## Mn3Fe3PtCo (P4mm)
DFT (PBEsol) results
remark: doubtful
electronic DOS in a window of about ±0.2 eV centered on the Fermi energy: 1.191 states/eV per atom
spin polarization near the Fermi level: 5.59 %
largest on-site spin moment: 1.850 μB

## Pd3Si (Pm-3m), on the lattice of Ni3Si
MACE-MPA-0 (machine-learned potential) results
longitudinal acoustic velocity (polycrystalline average): 8.913 km/s
polycrystalline transverse sound velocity: 3.833 km/s
Debye temperature (elastic): 583.8 K

## AsSe (P21/c), -1% uniaxial strain along [010]
HSE06+D3(BJ) results
calculated smallest direct gap: 2.139 eV

## TiNbInC (P-3m1)
DFT (PBEsol) results
remark: without LO-TO splitting
top zone-centre optical mode: 659 cm⁻¹